DFT results

| formula | space group | system | experiment | theory | computed band gap [eV] |
|---|---|---|---|---|---|
| MgLaZn | P-62m | - | - | DFT-HSE06 | 0.00 |
| ordered Ti4Al2.5Ga0.5 | Immm, #71 | - | - | DFT-r2SCAN | 0.00 |
| Cs2Cd2SPo2 | C2/m, #12 | (0 1 0) surface plane, t_film = 4.7 Å | - | DFT-HSE06 | 2.51 |
| ordered In0.5Ga0.5As | Cmmm, #65 | - | In0.5Ga0.5As (alloy, F-43m): band gap = 0.72 eV (polycrystal, 300 K, direct, n = 5e16 to 2.5e18 cm-3, photoconductivity) | r²SCAN+D4 | 0.54 |
| Ti3Ni3GeSi2 | P-62m, #189 | (10-10) surface plane, t_film = 10.5 Å | - | HSEsol | 0.00 |
| PdAgZnIn | F-43m, #216 | (1 1 0) surface plane, t_film = 9.0 Å | - | DFT-r2SCAN | 0.00 |
| Hf4ZrTiS2Se10 | P1, #1 | - | - | MS-B86bl | 0.40 |
| ordered GaAs0.8Sb0.2 | I-4m2, #119 | (1 0 0) surface plane, t_film = 8.1 Å | - | DFT-HSE06 | 1.35 |
| Sc3Ru2NiSn3 | - | (10-10) film, ≈13-Å-thick layer, indices in the ordered crystal's lattice basis | - | DFT-HSE06 | 0.00 |
| CsSnBr3 | P4/mbm | - | - | DFT-HSE06 | 1.18 |
| HfAuAl | P63/mmc, #194 | (11-20) surface plane, t_film = 6.7 Å | - | SCAN+rVV10 | 0.00 |
| TiNiSi-type MnNiGe | - | (0 1 0) surface plane, t_film = 7.3 Å | - | DFT-PBEsol | 0.00 |